DFT results

According to r²SCAN, LaGa2Al in Cmcm has a nearest-neighbour Ga–Al distance of 2.72 angstrom and a nearest-neighbour La–Ga distance of 3.17 angstrom.
According to r2SCAN+U, NiCoPuO6 in P-31c has a nearest-neighbour Co–O distance of 1.91 angstrom, a nearest-neighbour Pu–O distance of 2.00 angstrom and a nearest-neighbour Ni–O distance of 2.07 angstrom.
At the r2SCAN+rVV10 level, CsNaTl2I4 in P2/m shows a nearest-neighbour Na–I distance of 3.38 angstrom, a nearest-neighbour Tl–I distance of 3.41 angstrom and a nearest-neighbour Cs–I distance of 3.64 angstrom.
According to r²SCAN, SrRhCu2 in R-3m has a nearest-neighbour Rh–Cu distance of 2.48 angstrom and a nearest-neighbour Sr–Cu distance of 2.92 angstrom.
At the r2SCAN+rVV10 level, C13H14Br2 in P-1 shows a nearest-neighbour C–H distance of 1.08 angstrom, a C–C nearest-neighbor distance of 1.46 angstrom and a nearest-neighbour C–Br distance of 1.93 angstrom.
At the r²SCAN level, Li3PdF6 in R-3 shows a nearest-neighbour Li–F distance of 1.92 angstrom and a nearest-neighbour Pd–F distance of 1.92 angstrom.
At the r²SCAN level, CaY2Au4Al in R-3m shows a nearest-neighbour Au–Al distance of 2.73 angstrom, a nearest-neighbour Y–Au distance of 2.96 angstrom and a nearest-neighbour Ca–Au distance of 3.03 angstrom.
At the r²SCAN level, SrPa9O20 in P-1 shows a nearest-neighbour Pa–O distance of 2.28 angstrom and a nearest-neighbour Sr–O distance of 2.52 angstrom.